HSE06 gives substitutional Cr on the B site in BN in #216 (charge state +1, 2 unpaired electrons) (remark: from a small supercell, whose images affect the defect strongly) a d_Cr–N (4 nearest N) of 1.76 Å and a k_stretch(Cr–N) for the 4 nearest N atoms of 25.9 eV/Å².